Calculated properties

Mg3SSeTe (P3m1) was studied in rev-vdW-DF2, where its calculated band-gap energy equals 1.2 eV.
Within PET-MAD-S 1.6 (machine-learned potential), Cs2TlGaBr3F3 (R3m) is found to have an enthalpy of formation of -1.8 eV per atom.
NaYF4 (R-3m) was studied in PBEsol, where its mass density equals 3.785 g/cm³, its avg. NN distance r_NN equals 2.247 Å, its lattice constant a equals 3.892 Å, its unit cell dimension c equals 18.85 Å and its average Na-site bond length (6 nearest neighbors) equals 2.462 Å. Experiment gives NaYF4 (β, fluorite structure, Fm-3m) a density of 3.87 g/cm³ (298 K).
Pb3V2O7 (I4/mmm) was studied in r2SCAN, where its enthalpy of formation equals -1.9 eV per atom.
Within HSE06@PBE, SnGeSi4 (Imm2) is found to have a calculated smallest direct gap of 0.902 eV.
A sheet of InCl (same cell size and shape as InBr) was studied in PBE, where its ionisation energy equals 5.5 eV.
Within PBEsol, SnPtS2Te2 (P2/m) (+0.75% equibiaxial strain in (001)) is found to have a lattice parameter b of 3.932 Å, a unit cell dimension c of 6.599 Å, a mass density of 7.200 g/cm³, an avg. NN distance r_NN of 2.534 Å, a shortest S nearest-neighbour distance of 2.391 Å and a longest S–X distance (X = first-shell neighbor) of 2.660 Å.
Within LDA, HfSnSe4 (Cmmm) is found to have an enthalpy of formation of -0.7 eV per atom.
B20 CoSi (+4.5% shear, axes [001] and [110]) was studied in PBE, where its E(ε) − E(0) equals 8.273 meV/atom and its τ_shear equals 5.433 GPa.
BiTaAs2Cl2 (P-6m2) was studied in LDA, where its electronic density of states near the Fermi level (within about 0.2 eV) equals 0.520 states/eV per atom.
Pt3NiSi4 (Pmc21) (+1.5% biaxial strain in the (001) plane) was studied in SevenNet-l3i5 (machine-learned potential), where its mean atomic volume equals 15 Å^3/atom.
Within PBEsol, BVSe4 (Cmmm) (at 15 GPa) is found to have a mean atomic volume of 16 Å^3/atom.
Within SCAN, WReS3Te (P3m1) is found to have an electronic density of states near the Fermi level (within about 0.2 eV) of 0.311 states/eV per atom, a spin polarisation in the vicinity of the Fermi level of 38.27 % and a maximum spin magnetic moment on a single atom of 0.505 μ_B.
Within PBE, rutile (TiO2) (-1.5% equibiaxial strain in (001)) is found to have a hole effective mass (harmonic mean over directions) of 2.069 mₑ, an E(ε) − E(0) of 5.202 meV/atom and an average of the two in-plane principal stresses (tension taken as positive) of -5.288 GPa. As measured, unstrained TiO2 (anatase, I41/amd) has a hole mass of 0.8 m_e.
Pb3ZrTi2O9 (Cmmm) (under 2.5 GPa) was studied in MACE-MPA-0 (machine-learned potential), where its mean atomic volume equals 13 Å^3/atom.
Within MS2, MnVAs2Br2 (Pm) (remark: doubtful) is found to have an electronic density of states near the Fermi level (within about 0.2 eV) of 0.301 states/eV per atom and a spin polarisation in the vicinity of the Fermi level of 57.21 %.
PbTiO3 (Amm2) (same cell size and shape as PbZrO3) was studied in PW91, where its calculated band-gap energy equals 2.4 eV.
Within MACE-MPA-0 (machine-learned potential), In2GaP2As (I-4m2) is found to have a G_H of 28.25 GPa, a Young's modulus (Voigt–Reuss–Hill average) of 73.87 GPa, a C11 of 106.6 GPa, a C12 of 29.36 GPa, a C13 of 52.26 GPa and a C33 of 95.24 GPa.
ordered In0.5Ga0.5S (P-3m1) was studied in PET-OMAD-S+D3(BJ) (machine-learned potential), where its C44 equals 11.90 GPa and its polycrystalline Poisson's ratio ν (Hill average) equals 0.281.
Within PBEsol, ScInAlN3 (Cm) (-1.2% biaxial strain in the (001) plane) is found to have a calculated smallest direct gap of 2.065 eV.
SnZnO2 (R-3m) was studied in PBE, where its enthalpy of formation equals -1.0 eV per atom.
Within HSE06@PBE, GaAs (+1% equibiaxial strain in (110)) is found to have a calculated smallest direct gap of 1.051 eV. In the lab, unstrained GaAs (sphalerite, F-43m) shows a band gap of 1.43 eV (at Γ).
Hf3Ru2CoAs3 (Amm2) (+0.75% biaxial strain in the (001) plane) was studied in PBE, where its mean atomic volume equals 16 Å^3/atom.
Within rSCAN, VNbSiN (R3m) (under 4.5 GPa) is found to have a calculated band-gap energy of 0.0 eV.